Simulation summary

PBE+U run on Mn₄Ag₃O₈ [No. 59] finished: formation energy from the elements = -1.5 eV/atom
PBE run on Ba₂SrO₃ [No. 164], at 3 gigapascals finished: a = 3.821 Å, unit-cell parameter c = 9.400 Å, density = 5.731 g/cm^3, mean distance to the closest neighbouring atom = 2.688 Å, shortest center-to-vertex distance in the O coordination polyhedron = 2.631 Å, longest O–neighbour distance in the first coordination sphere = 2.745 Å
MACE-MPA-0 (machine-learned potential) run on ordered Zr₀.₂₅Ti₀.₇₅O₂ [No. 3], at 15 gigapascals finished: min. optical phonon freq. at Γ (imag. as negative) = -80.05 cm^-1
LAK run on Sr₂ZrTiO₆ [No. 123] finished: calculated energy gap = 3.0 eV
rigid-ion Morse (force field) run on cubic BaSnO₃ [No. 221] finished: bulk modulus = 154 GPa [experiment: bulk modulus 145.87 GPa (ceramic, 298 K, 95% dense, derived from measured E and G)]
PBE run on CsCdClI₂ [No. 47], biaxially strained by -0.5% in the (010) plane (remark: doubtful) finished: CBM effective mass = 0.43 m₀
PBEsol run on Zn2SSe [P3m1] finished: V/N = 21 Å3/atom
PBEsol run on MoAl [No. 65], under uniaxial strain of +1.5% in the [100] direction finished: V/N = 15 Å3/atom
PBEsol run on SrAl₂ZrO₆ [No. 121], at 5 gigapascals finished: a = 5.143 Å, unit-cell parameter c = 7.460 Å, density = 5.535 g/cm^3, mean distance to the closest neighbouring atom = 1.964 Å
PBEsol+SOC run on AuCu3-type MgPd₃ finished: density of states N(E) averaged over approximately EF ± 0.2 eV = 0.979 states/eV per atom
LDA run on Fe3Co4Ni2Si3 [P-3m1] finished: spin polarization near the Fermi level = -52.89 %, max. atomic spin moment ms = 2.666 μ_B
PBE run on ZrNi₆Ge₆ [No. 191] finished: V/N = 14 Å3/atom
PBE run on ordered Zr₀.₅Ti₀.₅O₂ [No. 12], biaxially strained by -1% in the (001) plane finished: total energy per atom referenced to zero strain = 2.232 meV per atom, average in-plane normal stress (+ tensile, − compressive) = -2.568 GPa
LAK run on RuCo2Si6 [P-3m1] finished: density of states N(E) averaged over approximately EF ± 0.2 eV = 0.336 states/eV per atom
PBEsol run on WGa₃ [No. 139] finished: min. optical phonon freq. at Γ (imag. as negative) = 109.0 cm^-1
PBE run on CoNiF₄ [No. 65], applied [001]–[010] shear of +3.6% finished: mean distance to the closest neighbouring atom = 2.022 Å, shortest center-to-vertex distance in the Co coordination polyhedron = 2.026 Å, longest Co–neighbour distance in the first coordination sphere = 2.074 Å
PBEsol run on Cs₆CoZnCl₁₀ [No. 121], at 3 gigapascals finished: net magnetization = 0.2 μB per atom
LDA+U run on Li₂Mn₃GaO₈ [No. 166] finished: density of states N(E) averaged over approximately EF ± 0.4 eV = 0.223 states/eV per atom, spin polarization near the Fermi level = 99.98 %, max. atomic spin moment ms = 3.350 μ_B
PBE run on ordered Ge₁.₅Sn₁.₅N₄ [No. 174] finished: CBM effective mass = 0.15 m₀
r2SCAN+rVV10 run on ordered W₀.₅Mo₀.₅Te₂ [No. 6] finished: density of states N(E) averaged over approximately EF ± 0.4 eV = 0.292 states/eV per atom
PBEsol run on RuNi₂Si₆ [No. 164] finished: V/N = 14 Å3/atom
HSE06@PBE run on Hf₂ZrS₄Se₂, two-dimensional crystal, uniaxial Δa/a0 = +1.6%, with a the shortest lattice vector finished: calculated energy gap = 2.0 eV
HSE06 run on Bi₆Se₂Te₇ [No. 12] finished: calculated smallest valence-to-conduction band gap at the same k-point = 0.889 eV
PBE run on Co₃Pt₂Ni₃ [No. 6], under uniaxial strain of +4.5% in the [010] direction finished: density of states N(E) averaged over approximately EF ± 0.2 eV = 1.210 states/eV per atom, spin polarization near the Fermi level = -72.58 %, max. atomic spin moment ms = 1.896 μ_B
WC run on VWN2 [P-6m2] finished: density of states N(E) averaged over approximately EF ± 0.4 eV = 0.359 states/eV per atom
PET-OMat-S (machine-learned potential) run on ordered Ge₀.₈₇₅Sn₀.₁₂₅ [No. 156] finished: min. optical phonon freq. at Γ (imag. as negative) = 37.45 cm^-1
HSE06@PBE run on HfSiC₂ [No. 160] finished: calculated smallest valence-to-conduction band gap at the same k-point = 2.132 eV
PET-OMat-S (machine-learned potential) run on Ge₂Y₂Te₅ [No. 164] finished: bulk modulus = 37 GPa
PBEsol run on Ge₄SnSiN₈ [No. 160], biaxially strained by -0.5% in the (0001) plane finished: CBM effective mass = 0.40 m₀
PBEsol run on LaGa₂ [No. 191], +1% biaxial strain parallel to (0001), zero out-of-plane strain finished: mean distance to the closest neighbouring atom = 2.778 Å, shortest center-to-vertex distance in the La coordination polyhedron = 3.323 Å, longest La–neighbour distance in the first coordination sphere = 3.323 Å
PBEsol run on Mg₅Zn₂O₇ [No. 166] finished: CBM effective mass = 0.35 m₀
PET-OMat-S (machine-learned potential) run on NaLi₂CuS₂ [No. 187] (remark: without LO-TO splitting) finished: highest Γ-point phonon frequency = 405 cm^-1